tetragonal SmPtSi3 in No. 107, -1% isotropic strain within the (001) plane | GGA-PBE | strain perpendicular to the (001) plane 0.911 %